Relaxed structures from a DFT study of the ligand transfer F* + SiCl3(CH3) → Cl* + SiFCl2(CH3), which hands Cl to a top Zn atom (originally bonded to 5 F) on ZnF2(110)

They can include metastable forms and reference structures, such as a clean host or a free molecule. Learned potentials proposed many of the starting structures, and made any amorphous part.

A slab (CCl3F96H3SiZn48), relaxed in r2SCAN+rVV10 with the first 40 atoms held:
152
Lattice="13.2354 0 0 6.6177 12.4841 0 0 0 27.5" pbc="T T F"
F 0.038 0 6
F 6.654 0 6
F 6.655 3.121 6
F 13.273 3.121 6
F 6.655 6.242 6
F 13.272 6.242 6
F 6.656 9.364 6
F 13.272 9.363 6
F 4.474 1.561 6.997
F 11.092 1.561 6.997
F 4.474 4.682 6.997
F 11.091 4.682 6.997
F 4.474 7.803 6.997
F 11.091 7.803 6.997
F 11.091 10.924 6.997
F 17.709 10.924 6.997
Zn 6.56 1.561 7.133
Zn 13.178 1.561 7.133
Zn 6.56 4.682 7.133
Zn 13.178 4.682 7.133
Zn 6.56 7.803 7.133
Zn 13.178 7.803 7.133
Zn 6.56 10.924 7.133
Zn 13.178 10.924 7.133
F 2.024 1.561 7.246
F 8.642 1.561 7.245
F 8.642 4.682 7.246
F 15.259 4.682 7.246
F 8.642 7.803 7.246
F 15.259 7.803 7.245
F 8.642 10.924 7.246
F 15.259 10.924 7.246
Zn 3.267 0 7.311
Zn 9.885 0 7.311
Zn 3.267 3.121 7.311
Zn 9.884 3.121 7.311
Zn 9.884 6.242 7.311
Zn 16.502 6.242 7.311
Zn 9.884 9.363 7.311
Zn 16.502 9.363 7.311
F 6.463 0.002 8.559
F 13.079 0.001 8.559
F 6.463 3.124 8.558
F 13.081 3.122 8.559
F 6.463 6.241 8.558
F 13.081 6.243 8.559
F 6.463 9.362 8.56
F 13.08 9.363 8.559
F 3.407 0.001 9.262
F 10.023 0.015 9.263
F 3.407 3.121 9.264
F 10.012 3.137 9.277
F 3.408 6.244 9.264
F 10.012 6.227 9.278
F 10.022 9.35 9.263
F 16.642 9.363 9.262
F 1.326 1.559 10.437
F 14.562 4.683 10.437
F 14.561 7.805 10.438
F 7.94 10.927 10.437
F 14.557 10.922 10.437
F 7.937 1.56 10.451
F 7.937 4.682 10.475
F 7.937 7.803 10.452
Zn 9.928 10.923 10.541
Zn 16.546 10.925 10.541
Zn 13.234 0.001 10.559
Zn 3.31 1.561 10.556
Zn 9.927 1.577 10.573
Zn 6.617 3.119 10.55
Zn 13.236 3.122 10.556
Zn 3.31 4.682 10.553
Zn 9.928 4.682 10.62
Zn 6.616 6.245 10.55
Zn 13.235 6.243 10.557
Zn 9.927 7.787 10.573
Zn 16.545 7.804 10.556
Zn 6.62 9.366 10.561
Zn 13.235 9.363 10.559
Zn 13.237 12.482 10.56
F 5.295 1.558 10.671
F 11.917 1.562 10.681
F 5.295 4.682 10.672
F 11.92 4.682 10.686
F 5.295 7.807 10.672
F 11.917 7.803 10.681
F 11.915 10.923 10.672
F 18.533 10.925 10.673
F 9.831 9.378 11.834
F 16.45 12.47 11.834
F 3.224 0 11.851
F 3.224 3.123 11.853
F 9.836 3.107 11.895
F 16.461 6.242 11.854
F 9.838 6.257 11.896
F 16.458 9.364 11.85
F 6.728 3.11 12.554
F 13.423 3.111 12.552
F 6.726 6.254 12.554
F 13.422 6.253 12.553
F 6.753 9.374 12.566
F 13.401 9.372 12.561
F 6.781 12.477 12.562
F 13.37 12.476 12.565
Zn 3.363 0.008 13.8
F 11.229 1.52 13.847
Zn 3.343 3.124 13.802
F 11.241 4.681 13.772
Zn 3.35 6.241 13.802
F 11.229 7.846 13.848
Zn 9.971 9.382 13.779
Zn 16.594 9.356 13.799
Zn 16.592 12.467 13.779
F 4.601 1.575 13.908
Zn 9.987 3.115 13.885
F 4.597 4.681 13.907
Zn 6.677 4.682 13.918
Zn 9.991 6.25 13.885
F 4.602 7.793 13.907
F 11.22 10.936 13.89
F 17.837 10.91 13.892
Zn 6.684 1.559 13.985
Zn 13.297 1.554 13.974
Zn 13.289 4.682 13.961
Zn 6.684 7.806 13.984
Zn 13.297 7.81 13.976
Zn 6.682 10.922 13.997
Zn 13.299 10.927 13.995
F 8.748 1.52 14.055
F 2.148 1.559 14.123
F 8.741 4.683 14.054
F 15.38 4.683 14.124
F 8.748 7.842 14.054
F 15.385 7.803 14.124
F 8.766 10.937 14.123
F 15.382 10.914 14.121
F 6.591 0.006 15.137
F 13.212 0.001 15.131
F 6.635 3.141 15.122
F 13.215 3.122 15.109
F 6.629 6.224 15.121
F 13.212 6.243 15.11
F 6.596 9.358 15.138
F 13.217 9.364 15.131
Cl 10.265 3.013 16.451
Cl 10.267 6.353 16.453
H 7.284 4.717 16.756
Si 9.603 4.682 17.485
C 7.797 4.684 17.716
H 7.5 3.779 18.248
H 7.511 5.559 18.302
Cl 10.621 4.679 19.236

A slab (CCl3F96H3SiZn48), relaxed in r2SCAN+rVV10 with the first 40 atoms held:
152
Lattice="13.2354 0 0 6.6177 12.4841 0 0 0 27.5" pbc="T T F"
F 0.038 0 6
F 6.654 0 6
F 6.655 3.121 6
F 13.273 3.121 6
F 6.655 6.242 6
F 13.272 6.242 6
F 6.656 9.364 6
F 13.272 9.363 6
F 4.474 1.561 6.997
F 11.092 1.561 6.997
F 4.474 4.682 6.997
F 11.091 4.682 6.997
F 4.474 7.803 6.997
F 11.091 7.803 6.997
F 11.091 10.924 6.997
F 17.709 10.924 6.997
Zn 6.56 1.561 7.133
Zn 13.178 1.561 7.133
Zn 6.56 4.682 7.133
Zn 13.178 4.682 7.133
Zn 6.56 7.803 7.133
Zn 13.178 7.803 7.133
Zn 6.56 10.924 7.133
Zn 13.178 10.924 7.133
F 2.024 1.561 7.246
F 8.642 1.561 7.245
F 8.642 4.682 7.246
F 15.259 4.682 7.246
F 8.642 7.803 7.246
F 15.259 7.803 7.245
F 8.642 10.924 7.246
F 15.259 10.924 7.246
Zn 3.267 0 7.311
Zn 9.885 0 7.311
Zn 3.267 3.121 7.311
Zn 9.884 3.121 7.311
Zn 9.884 6.242 7.311
Zn 16.502 6.242 7.311
Zn 9.884 9.363 7.311
Zn 16.502 9.363 7.311
F 6.463 0.002 8.559
F 13.079 0.001 8.559
F 6.463 3.124 8.558
F 13.081 3.122 8.559
F 6.463 6.24 8.558
F 13.08 6.242 8.559
F 6.463 9.362 8.559
F 13.08 9.363 8.558
F 3.408 0.001 9.262
F 10.023 0.015 9.262
F 3.407 3.12 9.264
F 10.012 3.137 9.278
F 3.408 6.243 9.264
F 10.012 6.227 9.278
F 10.022 9.349 9.263
F 16.644 9.362 9.261
F 1.326 1.559 10.437
F 14.562 4.682 10.436
F 14.562 7.805 10.436
F 7.94 10.927 10.435
F 14.557 10.922 10.434
F 7.936 1.561 10.452
F 7.937 4.682 10.475
F 7.937 7.803 10.451
Zn 9.929 10.922 10.542
Zn 16.546 10.925 10.54
Zn 13.235 0.001 10.559
Zn 3.31 1.56 10.556
Zn 9.927 1.577 10.573
Zn 6.616 3.119 10.551
Zn 13.236 3.121 10.556
Zn 3.31 4.682 10.553
Zn 9.928 4.683 10.621
Zn 6.617 6.245 10.55
Zn 13.236 6.243 10.556
Zn 9.927 7.787 10.574
Zn 16.546 7.803 10.557
Zn 6.621 9.366 10.558
Zn 13.236 9.363 10.558
Zn 13.237 12.482 10.561
F 5.295 1.557 10.671
F 11.917 1.562 10.681
F 5.295 4.682 10.672
F 11.919 4.682 10.686
F 5.296 7.807 10.672
F 11.918 7.803 10.68
F 11.915 10.922 10.672
F 18.533 10.925 10.672
F 9.83 9.377 11.836
F 16.456 9.364 11.849
F 16.45 12.47 11.832
F 3.224 0 11.851
F 3.226 3.122 11.854
F 9.835 3.108 11.896
F 16.462 6.241 11.854
F 9.838 6.258 11.897
F 6.725 3.109 12.556
F 13.424 3.112 12.552
F 6.727 6.253 12.555
F 13.421 6.254 12.551
F 6.758 9.375 12.562
F 13.403 9.371 12.561
F 6.783 12.476 12.561
F 13.368 12.473 12.565
Zn 3.364 0.008 13.8
F 11.229 1.521 13.843
Zn 3.343 3.123 13.803
F 11.242 4.681 13.77
Zn 3.351 6.24 13.802
F 11.229 7.848 13.85
Zn 9.969 9.382 13.781
Zn 16.592 9.356 13.798
Zn 16.594 12.466 13.777
F 4.602 1.575 13.912
Zn 9.984 3.116 13.885
F 4.597 4.679 13.912
Zn 6.678 4.678 13.923
Zn 9.996 6.251 13.888
F 4.602 7.794 13.9
F 11.219 10.935 13.888
F 17.838 10.91 13.885
F 8.748 1.518 14.047
Zn 6.684 1.559 13.988
Zn 13.295 1.555 13.976
Zn 13.289 4.682 13.96
Zn 6.684 7.808 13.976
Zn 13.298 7.81 13.975
Zn 6.682 10.923 13.994
Zn 13.3 10.927 13.993
F 2.148 1.558 14.122
F 8.74 4.69 14.058
F 15.38 4.684 14.121
F 8.749 7.84 14.062
F 15.386 7.802 14.125
F 8.766 10.938 14.125
F 15.384 10.914 14.123
F 6.589 0.005 15.138
F 13.209 0.002 15.131
F 6.646 3.139 15.126
F 13.214 3.123 15.111
F 6.617 6.228 15.118
F 13.212 6.243 15.109
F 6.594 9.358 15.133
F 13.217 9.364 15.13
Cl 10.247 3.004 16.437
Cl 10.293 6.34 16.465
H 7.291 5.024 16.765
Si 9.589 4.673 17.477
C 7.78 4.71 17.687
H 7.418 3.72 17.965
H 7.533 5.422 18.477
Cl 10.591 4.63 19.238

A slab (CCl3F96H3SiZn48), relaxed in r2SCAN+rVV10 with the first 40 atoms held:
152
Lattice="13.2354 0 0 6.6177 12.4841 0 0 0 27.5" pbc="T T F"
F 0.038 0 6
F 6.654 0 6
F 6.655 3.121 6
F 13.273 3.121 6
F 6.655 6.242 6
F 13.272 6.242 6
F 6.656 9.364 6
F 13.272 9.363 6
F 4.474 1.561 6.997
F 11.092 1.561 6.997
F 4.474 4.682 6.997
F 11.091 4.682 6.997
F 4.474 7.803 6.997
F 11.091 7.803 6.997
F 11.091 10.924 6.997
F 17.709 10.924 6.997
Zn 6.56 1.561 7.133
Zn 13.178 1.561 7.133
Zn 6.56 4.682 7.133
Zn 13.178 4.682 7.133
Zn 6.56 7.803 7.133
Zn 13.178 7.803 7.133
Zn 6.56 10.924 7.133
Zn 13.178 10.924 7.133
F 2.024 1.561 7.246
F 8.642 1.561 7.245
F 8.642 4.682 7.246
F 15.259 4.682 7.246
F 8.642 7.803 7.246
F 15.259 7.803 7.245
F 8.642 10.924 7.246
F 15.259 10.924 7.246
Zn 3.267 0 7.311
Zn 9.885 0 7.311
Zn 3.267 3.121 7.311
Zn 9.884 3.121 7.311
Zn 9.884 6.242 7.311
Zn 16.502 6.242 7.311
Zn 9.884 9.363 7.311
Zn 16.502 9.363 7.311
F 6.459 0.001 8.558
F 13.077 0.001 8.56
F 6.462 3.123 8.56
F 13.08 3.121 8.56
F 6.46 6.243 8.559
F 13.079 6.243 8.559
F 6.46 9.361 8.558
F 13.079 9.364 8.558
F 3.412 0.003 9.261
F 10.028 0.002 9.263
F 3.409 3.118 9.264
F 10.022 3.141 9.269
F 3.411 6.243 9.264
F 10.016 6.241 9.281
F 10.022 9.341 9.266
F 16.646 9.366 9.264
F 1.325 1.56 10.439
F 7.94 1.557 10.433
F 14.562 4.679 10.432
F 14.563 7.806 10.432
F 7.937 10.928 10.429
F 14.562 10.926 10.432
Zn 9.929 1.566 10.544
F 7.941 4.685 10.455
F 7.938 7.8 10.462
Zn 9.928 10.919 10.533
Zn 0.002 0.002 10.564
Zn 6.62 -0.001 10.557
Zn 3.312 1.561 10.561
Zn 6.623 3.12 10.558
Zn 13.237 3.121 10.559
Zn 3.311 4.681 10.554
Zn 9.929 4.697 10.604
Zn 6.616 6.24 10.553
Zn 13.238 6.242 10.555
Zn 9.929 7.783 10.602
Zn 16.547 7.805 10.554
Zn 6.622 9.367 10.551
Zn 13.238 9.364 10.554
Zn 16.547 10.927 10.558
F 5.298 1.559 10.683
F 11.917 1.56 10.68
F 5.297 4.678 10.675
F 11.919 4.683 10.688
F 5.298 7.807 10.68
F 11.919 7.803 10.688
F 11.917 10.924 10.677
F 18.533 10.927 10.68
F 9.827 3.102 11.85
F 16.456 6.244 11.849
F 9.816 9.384 11.836
F 9.825 12.478 11.844
F 9.835 0.003 11.852
F 3.221 3.124 11.855
F 9.836 6.24 11.924
F 16.458 9.365 11.854
F 13.433 6.238 12.546
F 6.77 3.115 12.558
F 13.409 3.107 12.558
F 6.743 6.236 12.557
F 6.76 9.381 12.557
F 13.422 9.378 12.552
F 6.776 12.482 12.57
F 13.403 12.481 12.56
Zn 3.347 0.002 13.793
Zn 3.369 3.124 13.805
Zn 9.982 3.112 13.801
F 11.235 4.649 13.815
Zn 3.345 6.243 13.798
F 11.243 7.837 13.768
Zn 9.991 9.373 13.781
Zn 16.598 9.363 13.803
Zn 16.587 12.482 13.802
F 11.221 1.545 13.891
F 4.598 1.554 13.861
F 4.604 4.696 13.894
Zn 9.992 6.244 13.938
F 4.603 7.797 13.889
Zn 6.686 7.807 13.928
F 11.222 10.938 13.87
F 17.839 10.922 13.896
Zn 6.68 1.553 13.974
Zn 13.302 1.556 13.996
Zn 6.688 4.676 13.983
Zn 13.298 4.673 13.968
Zn 13.3 7.808 13.954
Zn 6.685 10.92 14
Zn 13.301 10.923 13.99
F 2.153 1.566 14.129
F 8.764 1.559 14.131
F 8.754 4.65 14.086
F 15.388 4.675 14.123
F 8.757 7.845 14.077
F 15.388 7.809 14.125
F 8.769 10.923 14.132
F 15.387 10.921 14.129
F 6.597 0 15.126
F 6.536 3.11 15.113
F 13.21 3.121 15.123
F 13.218 6.246 15.094
F 6.646 6.259 15.116
F 6.593 9.34 15.126
F 13.196 9.355 15.116
F 19.847 12.477 15.139
Cl 10.52 6.417 16.418
H 7.349 7.642 16.838
Cl 8.129 4.346 17.398
Si 8.986 6.127 17.822
C 7.831 7.543 17.81
H 8.364 8.465 18.047
H 7.061 7.381 18.567
Cl 9.978 5.995 19.594

A slab (CCl3F96H3SiZn48), relaxed in r2SCAN+rVV10 with the first 40 atoms held:
152
Lattice="13.2354 0 0 6.6177 12.4841 0 0 0 27.5" pbc="T T F"
F 0.038 0 6
F 6.654 0 6
F 6.655 3.121 6
F 13.273 3.121 6
F 6.655 6.242 6
F 13.272 6.242 6
F 6.656 9.364 6
F 13.272 9.363 6
F 4.474 1.561 6.997
F 11.092 1.561 6.997
F 4.474 4.682 6.997
F 11.091 4.682 6.997
F 4.474 7.803 6.997
F 11.091 7.803 6.997
F 11.091 10.924 6.997
F 17.709 10.924 6.997
Zn 6.56 1.561 7.133
Zn 13.178 1.561 7.133
Zn 6.56 4.682 7.133
Zn 13.178 4.682 7.133
Zn 6.56 7.803 7.133
Zn 13.178 7.803 7.133
Zn 6.56 10.924 7.133
Zn 13.178 10.924 7.133
F 2.024 1.561 7.246
F 8.642 1.561 7.245
F 8.642 4.682 7.246
F 15.259 4.682 7.246
F 8.642 7.803 7.246
F 15.259 7.803 7.245
F 8.642 10.924 7.246
F 15.259 10.924 7.246
Zn 3.267 0 7.311
Zn 9.885 0 7.311
Zn 3.267 3.121 7.311
Zn 9.884 3.121 7.311
Zn 9.884 6.242 7.311
Zn 16.502 6.242 7.311
Zn 9.884 9.363 7.311
Zn 16.502 9.363 7.311
F 13.077 0.001 8.555
F 6.46 3.12 8.559
F 13.084 3.125 8.564
F 6.46 6.243 8.559
F 13.087 6.243 8.57
F 6.46 9.366 8.557
F 13.085 9.36 8.563
F 13.079 12.482 8.557
F 10.029 0 9.262
F 3.4 3.118 9.263
F 10.034 3.124 9.261
F 3.402 6.242 9.264
F 10.029 6.254 9.264
F 10.023 9.372 9.274
F 16.635 9.359 9.264
F 10.018 12.47 9.271
F 1.318 1.564 10.443
F 7.943 1.561 10.426
F 7.939 4.68 10.43
F 7.936 7.803 10.443
F 14.561 10.924 10.439
Zn 13.235 0.003 10.544
Zn 9.928 4.683 10.545
F 14.556 4.693 10.465
F 14.559 7.791 10.464
F 7.935 10.923 10.463
Zn 6.618 0.002 10.553
Zn 3.311 1.553 10.557
Zn 9.928 1.56 10.551
Zn 6.621 3.121 10.562
Zn 13.238 3.126 10.565
Zn 3.313 4.684 10.551
Zn 6.621 6.24 10.561
Zn 13.234 6.243 10.589
Zn 9.928 7.814 10.574
Zn 16.546 7.802 10.558
Zn 6.618 9.36 10.552
Zn 13.236 9.362 10.559
Zn 9.928 10.921 10.607
Zn 16.546 10.923 10.552
F 5.302 1.563 10.678
F 11.914 1.567 10.676
F 5.3 4.681 10.676
F 11.918 4.688 10.694
F 5.296 7.799 10.67
F 11.92 7.796 10.695
F 11.921 10.924 10.688
F 18.532 10.923 10.671
F 9.842 -0.001 11.849
F 3.22 3.131 11.836
F 9.817 3.115 11.842
F 9.813 6.228 11.834
F 3.211 0.022 11.864
F 16.472 6.245 11.855
F 9.82 9.352 11.88
F 16.468 9.366 11.851
F 0.112 0.005 12.547
F 6.812 0.026 12.551
F 6.79 3.134 12.566
F 13.39 3.127 12.57
F 6.758 6.236 12.568
F 13.393 6.233 12.634
F 6.726 9.341 12.56
F 13.43 9.356 12.553
F 11.243 10.938 13.736
Zn 3.382 0.015 13.839
Zn 3.356 3.133 13.784
Zn 9.961 3.107 13.79
F 11.226 4.643 13.804
Zn 10.004 6.227 13.779
Zn 3.373 6.25 13.804
F 11.239 7.789 13.761
Zn 16.586 9.37 13.8
Zn 16.594 12.483 13.798
F 11.218 1.548 13.886
F 4.614 1.603 13.851
F 4.605 4.692 13.901
F 4.607 7.819 13.927
Zn 9.99 9.363 13.869
Zn 6.683 10.914 13.924
F 17.841 10.918 13.906
Zn 13.292 10.957 13.942
Zn 13.307 1.536 13.967
Zn 6.677 1.579 13.993
Zn 13.295 4.647 14.026
Zn 6.692 4.692 13.997
Zn 6.699 7.8 13.996
Zn 13.296 7.832 14.001
F 8.74 10.925 14.009
F 2.142 1.586 14.073
F 8.764 1.554 14.135
F 8.783 4.681 14.138
F 15.382 4.687 14.095
F 8.77 7.757 14.082
F 15.386 7.807 14.091
F 15.386 10.936 14.115
F 6.551 0.012 15.119
F 6.615 3.136 15.139
F 13.211 3.061 15.141
F 6.595 6.249 15.143
F 6.659 9.38 15.136
F 13.232 9.423 15.108
F 6.633 12.453 15.12
Cl 13.118 6.249 15.684
F 10.027 12.282 16.027
Cl 10.346 9.38 16.424
H 7.383 10.732 16.844
Si 9.732 11.204 17.189
C 7.974 11.175 17.647
H 7.616 12.189 17.83
H 7.846 10.579 18.552
Cl 10.992 11.674 18.69

A slab (CCl3F96H3SiZn48), relaxed in r2SCAN+rVV10 with the first 40 atoms held:
152
Lattice="13.2354 0 0 6.6177 12.4841 0 0 0 27.5" pbc="T T F"
F 0.038 0 6
F 6.654 0 6
F 6.655 3.121 6
F 13.273 3.121 6
F 6.655 6.242 6
F 13.272 6.242 6
F 6.656 9.364 6
F 13.272 9.363 6
F 4.474 1.561 6.997
F 11.092 1.561 6.997
F 4.474 4.682 6.997
F 11.091 4.682 6.997
F 4.474 7.803 6.997
F 11.091 7.803 6.997
F 11.091 10.924 6.997
F 17.709 10.924 6.997
Zn 6.56 1.561 7.133
Zn 13.178 1.561 7.133
Zn 6.56 4.682 7.133
Zn 13.178 4.682 7.133
Zn 6.56 7.803 7.133
Zn 13.178 7.803 7.133
Zn 6.56 10.924 7.133
Zn 13.178 10.924 7.133
F 2.024 1.561 7.246
F 8.642 1.561 7.245
F 8.642 4.682 7.246
F 15.259 4.682 7.246
F 8.642 7.803 7.246
F 15.259 7.803 7.245
F 8.642 10.924 7.246
F 15.259 10.924 7.246
Zn 3.267 0 7.311
Zn 9.885 0 7.311
Zn 3.267 3.121 7.311
Zn 9.884 3.121 7.311
Zn 9.884 6.242 7.311
Zn 16.502 6.242 7.311
Zn 9.884 9.363 7.311
Zn 16.502 9.363 7.311
F 6.46 0 8.555
F 13.077 0.003 8.556
F 6.46 3.119 8.556
F 13.084 3.126 8.563
F 6.459 6.241 8.558
F 13.086 6.243 8.57
F 6.459 9.365 8.557
F 13.084 9.362 8.564
F 3.413 0.001 9.262
F 10.016 0.014 9.276
F 3.402 3.127 9.263
F 10.021 3.109 9.276
F 3.404 6.242 9.262
F 10.03 6.228 9.262
F 10.036 9.362 9.26
F 16.634 9.375 9.263
F 1.326 1.562 10.434
F 7.936 4.683 10.441
F 7.939 7.804 10.426
F 7.943 10.924 10.424
F 14.555 10.923 10.45
Zn 0 0.001 10.55
F 7.937 1.56 10.461
Zn 6.62 3.125 10.548
F 14.558 4.694 10.462
Zn 9.929 7.801 10.541
F 14.555 7.791 10.461
Zn 16.548 7.804 10.543
Zn 13.235 12.483 10.544
Zn 3.311 1.563 10.551
Zn 9.929 1.558 10.615
Zn 13.237 3.124 10.559
Zn 3.311 4.684 10.557
Zn 9.927 4.666 10.575
Zn 6.62 6.245 10.56
Zn 13.233 6.242 10.589
Zn 6.621 9.364 10.557
Zn 13.239 9.36 10.563
Zn 9.928 10.925 10.551
Zn 16.546 10.939 10.572
F 5.297 1.563 10.671
F 11.921 1.562 10.688
F 5.297 4.686 10.67
F 11.92 4.688 10.697
F 5.3 7.805 10.673
F 11.918 7.798 10.691
F 11.915 10.919 10.677
F 18.537 10.923 10.679
F 3.223 0.003 11.848
F 3.231 3.12 11.849
F 9.814 6.257 11.829
F 9.818 9.368 11.838
F 16.456 9.351 11.832
F 9.815 3.128 11.886
F 16.47 6.244 11.851
F 16.453 12.469 11.892
F 6.739 0.003 12.548
F 6.811 12.464 12.544
F 6.737 3.141 12.553
F 13.431 3.129 12.553
F 6.755 6.252 12.566
F 13.394 6.251 12.634
F 6.794 9.348 12.561
F 13.388 9.356 12.567
Zn 3.358 0.004 13.796
F 11.243 1.556 13.751
Zn 3.351 3.118 13.798
F 11.236 4.697 13.761
Zn 3.367 6.235 13.8
Zn 10.001 6.26 13.773
F 11.228 7.84 13.802
Zn 16.596 9.348 13.777
Zn 9.971 9.378 13.786
F 17.856 10.877 13.841
Zn 13.295 1.53 13.942
F 4.606 1.569 13.898
Zn 6.683 1.579 13.919
Zn 9.984 3.123 13.873
F 4.605 4.671 13.919
F 4.606 7.79 13.899
F 11.222 10.941 13.877
Zn 16.62 12.475 13.883
Zn 6.695 4.69 13.989
Zn 13.291 4.652 14.003
Zn 6.693 7.794 13.999
Zn 13.296 7.838 14.025
Zn 6.687 10.901 13.975
Zn 13.308 10.949 13.961
F 2.153 1.553 14.116
F 8.746 1.554 14.064
F 8.763 4.732 14.058
F 15.383 4.676 14.091
F 8.783 7.807 14.136
F 15.383 7.799 14.094
F 8.771 10.926 14.126
F 15.375 10.893 14.055
F 6.617 0.036 15.115
F 6.653 3.113 15.126
F 13.216 3.062 15.109
F 6.597 6.237 15.144
F 6.607 9.353 15.135
F 13.208 9.427 15.136
F 19.829 12.464 15.105
Cl 13.12 6.237 15.683
Cl 10.27 3.255 16.431
Cl 16.918 12.396 16.462
H 7.263 1.294 16.774
Si 9.583 1.586 17.438
C 7.787 1.554 17.693
H 7.439 2.529 18.036
H 7.557 0.8 18.449
F 10.377 1.614 18.799
